Calculated properties

solid C6H16Cl2GeN2 (SMILES CN(C)CC[N+](C)(C)[Ge-]([Cl])[Cl]), molecular crystal, SG P21/c, 4 f.u./primitive cell
functional: rev-vdW-DF2
Ge-Cl bond length (avg.): 2.448 Å
Ge-N bond length (avg.): 2.231 Å
shortest non-bonded Ge...Cl distance between molecules: 3.31 Å
shortest non-bonded Cl...H distance between molecules: 2.65 Å
closest approach of germanium atoms in different molecules: 4.26 Å